First-principles data

* orthorhombic CoPdAu2Ni3 (#44): r2SCAN (remark: doubtful: it includes the strain energy of another functional's geometry) ΔE_mix vs. Imm2 CoPd3Ni3 and Imm2 CoAu3Ni3 -0.486 meV/atom